Computed values

Within ωB97M-V//ωB97X-D3(BJ), the gas-phase dissociative ionization e⁻ + MoCp(OMe) → MoCp⁺ + OCH3 + 2 e⁻ (remark: not checked against measurements) is found to have a 0 K thermochemical limit for the reaction of 10.59 eV.
the process SnH2(NH2)(g) + e⁻ → SnH(NH2)(g) + H⁺(g) + 2e⁻ was studied in ωB97M-V//ωB97X-D3(BJ) (remark: not checked against measurements), where its 0 K thermochemical limit for the reaction equals 14.94 eV.
the gas-phase dissociative electron attachment e⁻ + SiCl(OMe) → SiCl + OCH3⁻ was studied in CCSD(T)//ωB97X-D3(BJ) (remark: not checked against measurements), where its 0 K thermochemical limit for the reaction equals 3.30 eV.
Within CCSD(T)//ωB97X-D3(BJ), dissociative electron capture by gaseous MoF2Cl3 to give MoF2Cl2 + Cl⁻ (remark: not checked against measurements; some of this molecule's thresholds have a large triples correction) is found to have a 0 K thermochemical limit for the reaction of -1.24 eV.